Calculated properties

tetragonal Cu₂SnCl₄ (I422) by r2SCAN+rVV10 => volumetric mass density 4.30 g cm⁻³, energy above the convex hull of competing phases 81 meV atom⁻¹, E_coh per atom 3.23 eV atom⁻¹